First-principles data

When SrHgPBr (Pmm2, no. 25) is calculated with PW91, the heat of formation is -1.02 eV per atom.

We ran GGA-PBE on YScAl2N4 (R-3m) (remark: doubtful: it includes the strain energy of another functional's geometry) and found that its heat of formation is -1.53 eV per atom.